Computed values

| compound | space group | theory | formation energy [eV/atom] |
|---|---|---|---|
| ZrTa2C | Cmmm, #65 | r²SCAN | -0.48 |
| Yb3Al2Si3O12 | Ia-3d, #230 | r²SCAN | -3.23 |